Simulation summary

Calculations on TiTaC<sub>2</sub> in P4/mmm (uniaxially strained by -1% along [100]) with PBEsol yield a near-Fermi-level density of states (DOS, window half-width ≈ 0.2 eV) of 0.293 states/eV per atom, an average electron speed at the Fermi level of 6.881 10⁵ m/s, an E<sub>strain</sub> of 1.752 meV per atom and a uniaxial normal stress (compression negative) of -5.358 GPa. With WC, we obtain for MgCu<sub>2</sub>Zn<sub>2</sub>O<sub>5</sub> in R3m a near-Fermi-level density of states (DOS, window half-width ≈ 0.2 eV) of 0.615 states/eV per atom. With PBEsol, we obtain for Al3N2As in P3m1 a near-Fermi-level density of states (DOS, window half-width ≈ 0.2 eV) of 0.182 states/eV per atom. With r²SCAN, we obtain for Re<sub>3</sub>Ir in I4/mmm ((001)-plane biaxial strain: +1%) a near-Fermi-level density of states (DOS, window half-width ≈ 0.2 eV) of 0.730 states/eV per atom, an average electron speed at the Fermi level of 5.794 10⁵ m/s, an E<sub>strain</sub> of 6.025 meV per atom and a half-trace of the in-plane stress tensor (compression negative) of 6.333 GPa.